Calculated properties

With rev-vdW-DF2, we obtain for the reaction N2* → 2 N* on Al/Ni-terminated NiAl(110) a N-N distance in the transition state (breaking bond) of 1.81 Å, a magnitude of the transition state's imaginary frequency (rigid slab) of 533 cm-1, a net Bader charge on the adsorbate in the transition state of -2.49 e and a zero-point correction to the forward barrier of -0.07 eV. With rev-vdW-DF2, we obtain for N2H4* → 2 NH2* on Ir(111) a N-N distance in the transition state (breaking bond) of 1.89 Å, a magnitude of the transition state's imaginary frequency (rigid slab) of 306 cm-1, a net Bader charge on the adsorbate in the transition state of 0.04 e and a zero-point correction to the forward barrier of -0.09 eV. With rev-vdW-DF2, we obtain for the reaction N2* → 2 N* on Hf/N-terminated HfN(100) (remark: the program warned about an electronic state; a much lower path may exist; an earlier saddle may be higher) a N-N distance in the transition state (breaking bond) of 2.01 Å, a magnitude of the transition state's imaginary frequency (rigid slab) of 392 cm-1, a net Bader charge on the adsorbate in the transition state of -1.76 e and a zero-point correction to the forward barrier of -0.05 eV. With rev-vdW-DF2, we obtain for the reaction NH2N* → NH2* + N* on Mo(110) a N-N distance in the transition state (breaking bond) of 1.81 Å, a magnitude of the transition state's imaginary frequency (rigid slab) of 553 cm-1, a net Bader charge on the adsorbate in the transition state of -1.07 e and a zero-point correction to the forward barrier of -0.09 eV. With rev-vdW-DF2, we obtain for the reaction N2* → 2 N* on Si-terminated CoSi2(111) (remark: the surface itself rearranges; a much lower path may exist) a N-N distance in the transition state (breaking bond) of 2.04 Å, a magnitude of the transition state's imaginary frequency (rigid slab) of 248 cm-1, a net Bader charge on the adsorbate in the transition state of -2.88 e and a zero-point correction to the forward barrier of -0.01 eV. Calculations on the reaction NH2NH* → NH2* + NH* on Ru(0001) with rev-vdW-DF2 yield a N-N distance in the transition state (breaking bond) of 1.97 Å, a magnitude of the transition state's imaginary frequency (rigid slab) of 453 cm-1, a net Bader charge on the adsorbate in the transition state of -0.55 e and a zero-point correction to the forward barrier of -0.13 eV. Calculations on the reaction N2* → 2 N* on Co/Si-terminated CoSi(100) precovered with 15.4 Si per nm² (cell cross-section 1.17 nm^2) with rev-vdW-DF2 (remark: the surface itself rearranges) yield a N-N distance in the transition state (breaking bond) of 1.94 Å, a magnitude of the transition state's imaginary frequency (rigid slab) of 479 cm-1, a net Bader charge on the adsorbate in the transition state of -3.45 e and a zero-point correction to the forward barrier of 0.01 eV. With rev-vdW-DF2, we obtain for the splitting of an adsorbed N$_{2}$ molecule into 2 N adatoms on W(110) a N-N distance in the transition state (breaking bond) of 1.79 Å, a magnitude of the transition state's imaginary frequency (rigid slab) of 473 cm-1, a net Bader charge on the adsorbate in the transition state of -1.87 e and a zero-point correction to the forward barrier of -0.04 eV.